{"formula": "monoclinic K₂Mn₂STeSe", "sg": "Cm, monoclinic", "xc": "PBEsol", "remark": "doubtful: the gap is so narrow that the bands may be inverted", "directionally averaged hole effective mass (harmonic mean) [m₀]": 0.435}
{"formula": "triclinic C₇H₃ClN₂O₂", "sg": "P-1, triclinic", "case": "biaxially strained by +2.25% in the (001) plane, cell otherwise fixed", "xc": "r2SCAN+rVV10", "directionally averaged hole effective mass (harmonic mean) [m₀]": 3.154, "ΔE vs. the undeformed cell [meV/atom]": 0.807, "average of the two in-plane principal stresses (tension taken as positive) [GPa]": 0.459}
{"formula": "trigonal CsLiZrF₆", "sg": "P-31c, trigonal", "xc": "PBEsol", "directionally averaged hole effective mass (harmonic mean) [m₀]": 2.014, "energy difference ΔE with respect to the P312 ordered configuration [meV/atom]": -0.135}
{"formula": "monoclinic C₈H₂I₄O₄", "sg": "C2/m, monoclinic", "xc": "vdW-DF-cx", "directionally averaged hole effective mass (harmonic mean) [m₀]": 1.448}
{"formula": "trigonal CsRbPtC₂", "sg": "P3m1, trigonal", "xc": "MS0", "remark": "doubtful", "directionally averaged hole effective mass (harmonic mean) [m₀]": 0.339}
{"formula": "triclinic C₃H₆N₈O₆", "sg": "P-1, triclinic", "xc": "rVV10", "remark": "doubtful", "directionally averaged hole effective mass (harmonic mean) [m₀]": 5.322}
{"formula": "monoclinic ordered LuSc₁.₅Ga₀.₅N₃", "sg": "Pm, monoclinic", "xc": "r²SCAN", "directionally averaged hole effective mass (harmonic mean) [m₀]": 0.378}
{"formula": "Mg2ZnCdO4", "sg": "P-1", "xc": "rev-vdW-DF2", "remark": "doubtful", "directionally averaged hole effective mass (harmonic mean) [m₀]": 1.048}
{"formula": "orthorhombic Sb₂S₃", "case": "-0.75% equibiaxial strain in (100)", "xc": "r2SCAN+D3(BJ)", "directionally averaged hole effective mass (harmonic mean) [m₀]": 0.699, "ΔE vs. the undeformed cell [meV/atom]": 0.824, "average of the two in-plane principal stresses (tension taken as positive) [GPa]": -0.679}
{"formula": "monoclinic C₄Cl₆", "sg": "C2/m, monoclinic", "xc": "r2SCAN+rVV10", "directionally averaged hole effective mass (harmonic mean) [m₀]": 2.181}
{"formula": "triclinic C₆H₄FNO₂", "sg": "P-1, triclinic", "case": "at 1.5 GPa", "xc": "r2SCAN+D3(BJ)-ATM", "directionally averaged hole effective mass (harmonic mean) [m₀]": 3.655}
{"formula": "alpha-KrF₂", "xc": "vdW-DF2", "remark": "doubtful", "directionally averaged hole effective mass (harmonic mean) [m₀]": 3.496}
{"formula": "orthorhombic C₅BCl₂MnO₅", "sg": "Fdd2, orthorhombic", "case": "at 2 GPa", "xc": "optB88-vdW", "remark": "doubtful", "directionally averaged hole effective mass (harmonic mean) [m₀]": 6.223}
{"formula": "tetragonal Na₂TlPO₄", "sg": "I-42m, tetragonal", "xc": "LAK", "remark": "doubtful", "directionally averaged hole effective mass (harmonic mean) [m₀]": 0.891}
{"formula": "rhombohedral ordered Ga₀.₈Al₀.₂P", "sg": "R3m, rhombohedral", "case": "biaxially strained by +2.4% in the (0001) plane, cell otherwise fixed", "xc": "r²SCAN", "directionally averaged hole effective mass (harmonic mean) [m₀]": 0.257}
{"formula": "AlPO4", "sg": "P6222", "xc": "LAK", "remark": "doubtful", "directionally averaged hole effective mass (harmonic mean) [m₀]": 2.787}